AM05 gives a $\mathrm{W_{Nb}}$ center in tetragonal intermetallic Ta$_{5}$NbRh$_{2}$ (space group P$\bar{4}$m2) (1 in 4) a N(E) within ~0.4 eV of E$_{F}$ of 0.746 states/eV per atom.
OFR2 gives orthorhombic tin silicide SnSi$_{5}$ (space group Cmc2$_{1}$) a N(E) within ~0.4 eV of E$_{F}$ of 0.058 states/eV per atom.
GGA-PBEsol predicts that trigonal manganese hafnium arsenide MnHfAs$_{2}$ (space group P$\bar{3}$m1) has a N(E) within ~0.4 eV of E$_{F}$ of 0.502 states/eV per atom, a spin polarization ratio near the Fermi energy of -11.15 %, a G$_{H}$ of 58.11 GPa, a Young's modulus E in the Hill approximation of 142.7 GPa, a C$_{11}$ of 158.1 GPa and a C$_{12}$ of 64.17 GPa.
GGA-PBEsol predicts that a $\mathrm{Li_{Mg}}$ center (next to 1 Cu, 9 Mg and 2 Y) in monoclinic intermetallic Mg$_{11}$YCu (space group C2/m) (4.55% Li) has a N(E) within ~0.4 eV of E$_{F}$ of 0.459 states/eV per atom.
optB88-vdW gives Co substituting for Pd (site 3 of 4) in Pt4Pd7Ni (space group P-3m1) (14.3% Co) a N(E) within ~0.4 eV of E$_{F}$ of 1.610 states/eV per atom, a spin polarization ratio near the Fermi energy of -15.51 %, a total magnetic moment per cell of 3.185 Bohr magnetons and a maximum atom-resolved spin moment of 1.864 Bohr magnetons.
GGA-PBEsol gives a $\mathrm{Zr_{Ti}}$ center in orthorhombic intermetallic TiRhPdCu (space group Pmmm) (1 in 8) a N(E) within ~0.4 eV of E$_{F}$ of 0.393 states/eV per atom.
GGA-PBEsol gives monoclinic Al$_{4}$CaHg$_{4}$Mg$_{2}$Sr (space group C2/m) a N(E) within ~0.4 eV of E$_{F}$ of 0.384 states/eV per atom and an alloy formation enthalpy from the P$\bar{3}$m1 parent compounds CaMgHg$_{2}$Al$_{2}$ and SrMgHg$_{2}$Al$_{2}$ of 5.801 meV atom⁻¹.
OFR2 predicts that a $\mathrm{Va_{Rh}}^{×}$ center in tetragonal intermetallic ScRhGa$_{5}$ (space group P4/mmm) (28-atom cell) has a N(E) within ~0.4 eV of E$_{F}$ of 0.344 states/eV per atom.
HSE predicts that a $\mathrm{Sn_{Zr}}^{×}$ center in hexagonal hafnium zirconium tin nitride HfZrSnN (space group P$\bar{6}$m2) (32-atom cell) has a N(E) within ~0.4 eV of E$_{F}$ of 0.354 states/eV per atom.
HSE predicts that a neutral Te-on-Au antisite in Co2AuTe4 (space group I41/amd) (28-atom cell) has a N(E) within ~0.4 eV of E$_{F}$ of 0.193 states/eV per atom.
r²SCAN predicts that a $\mathrm{Va_{Ge}}^{×}$ center (next to 2 Ge and 2 Sn) in orthorhombic tin germanide SnGe$_{3}$ (space group Cmcm) (32-atom cell) has a N(E) within ~0.4 eV of E$_{F}$ of 0.192 states/eV per atom.
DFT-LDA predicts that Hf4SiN2 (space group Cmcm) has a N(E) within ~0.4 eV of E$_{F}$ of 0.374 states/eV per atom.
r²SCAN gives a neutral Li interstitial in Y4ScP5 (space group I4/m) (30-atom cell) a N(E) within ~0.4 eV of E$_{F}$ of 0.117 states/eV per atom.
GGA-PBEsol gives a $\mathrm{Ge_{Al}}$ center (8-fold site) in tetragonal intermetallic TiCo$_{2}$Al$_{3}$ (space group P4/mmm) (1 in 12) a N(E) within ~0.4 eV of E$_{F}$ of 0.636 states/eV per atom.
HSE predicts that a $\mathrm{Va_{Rh}}^{×}$ center in tetragonal lanthanum scandium rhodium silicide LaScRhSi$_{2}$ (space group I$\bar{4}$m2) (25-atom cell) has a N(E) within ~0.4 eV of E$_{F}$ of 0.320 states/eV per atom.
GGA-PBEsol predicts that rhombohedral potassium iron oxide KFeO$_{3}$ (space group R$\bar{3}$m) has a N(E) within ~0.4 eV of E$_{F}$ of 0.381 states/eV per atom.
EV93 gives Ba2CuZnO4 (space group P4/mmm) a N(E) within ~0.4 eV of E$_{F}$ of 0.099 states/eV per atom.
HSE gives a $\mathrm{Va_{As}}^{×}$ center in cubic nickel zinc arsenide NiZnAs (space group F$\bar{4}$3m) (24-atom cell) a N(E) within ~0.4 eV of E$_{F}$ of 0.340 states/eV per atom.
MS2 predicts that tetragonal hafnium tantalum germanide HfTa$_{2}$Ge$_{2}$ (space group P4/mbm) has a N(E) within ~0.4 eV of E$_{F}$ of 0.338 states/eV per atom.
GGA-PBEsol predicts that a neutral As-on-Ti antisite in Ti4As3 (space group I-43d) (28-atom cell) has a N(E) within ~0.4 eV of E$_{F}$ of 0.709 states/eV per atom.
DFT-LDA gives a $\mathrm{Va_{Y}}^{×}$ center (4-fold site) in monoclinic intermetallic Y$_{4}$RuIr (space group C2/c) (24-atom cell) a N(E) within ~0.4 eV of E$_{F}$ of 0.760 states/eV per atom.
HSE gives a $\mathrm{Au_{Mg}}^{×}$ center in hexagonal intermetallic Ca$_{3}$Mg$_{2}$Au$_{3}$ (space group P6$_{3}$/mcm) (32-atom cell) a N(E) within ~0.4 eV of E$_{F}$ of 0.443 states/eV per atom.
HSE12s predicts that hexagonal intermetallic Ba$_{2}$Ag$_{3}$HgGa$_{6}$ (space group P$\bar{6}$m2) has a N(E) within ~0.4 eV of E$_{F}$ of 0.329 states/eV per atom.
BEEF-vdW gives a $\mathrm{Va_{Pd}}^{×}$ center (11-fold site) in hexagonal strontium palladium silicide SrPd$_{6}$Si$_{4}$ (space group P$\bar{6}$m2) (33-atom cell) a N(E) within ~0.4 eV of E$_{F}$ of 0.390 states/eV per atom.
GGA-PBEsol predicts that a $\mathrm{Mn_{Ga}}^{×}$ center in trigonal molybdenum manganese gallium nitride MoMnGaN (space group P$\bar{3}$m1) (32-atom cell) has a N(E) within ~0.4 eV of E$_{F}$ of 0.654 states/eV per atom, a spin polarization ratio near the Fermi energy of -20.13 %, a total magnetic moment per cell of 17.48 Bohr magnetons and a maximum atom-resolved spin moment of 3.242 Bohr magnetons.
r²SCAN gives rhombohedral tantalum niobium carbide Ta$_{5}$Nb$_{2}$C$_{7}$ (space group R$\bar{3}$m) a N(E) within ~0.4 eV of E$_{F}$ of 0.311 states/eV per atom.
HSE gives a $\mathrm{Sc_{Y}}$ center in monoclinic intermetallic YRuAl$_{11}$ (space group C2/m) (1 in 4) a N(E) within ~0.4 eV of E$_{F}$ of 0.352 states/eV per atom.
MS-PBEl gives tetragonal intermetallic LuCr$_{4}$Al$_{8}$ (space group I4/mmm) (remark: doubtful: the cells may be in different spin or electronic states, so their differences needn't come from the stated change) a N(E) within ~0.4 eV of E$_{F}$ of 0.576 states/eV per atom, a spin polarization ratio near the Fermi energy of -5.41 % and a maximum atom-resolved spin moment of 0.914 Bohr magnetons.
GGA-PBEsol predicts that hexagonal iron aluminum boride Fe$_{6}$Al$_{2}$B (space group P$\bar{6}$2m) has a N(E) within ~0.4 eV of E$_{F}$ of 0.727 states/eV per atom, a spin polarization ratio near the Fermi energy of -28.70 % and a maximum atom-resolved spin moment of 2.218 Bohr magnetons.
BEEF-vdW predicts that tetragonal yttrium nickel silicide YNiSi (space group I4$_{1}$md) has a N(E) within ~0.4 eV of E$_{F}$ of 0.716 states/eV per atom.
GGA-PBEsol predicts that a $\mathrm{P_{Si}}$ center (site 1 of 2) in trigonal C$_{4}$MoNbSi$_{2}$ (space group P3m1) (1 in 8) has a N(E) within ~0.4 eV of E$_{F}$ of 0.458 states/eV per atom.
mBEEF predicts that cubic manganese iron silicide MnFe$_{2}$Si (space group Fm$\bar{3}$m) has a N(E) within ~0.4 eV of E$_{F}$ of 0.718 states/eV per atom, a spin polarization ratio near the Fermi energy of 98.67 % and a maximum atom-resolved spin moment of 2.934 Bohr magnetons.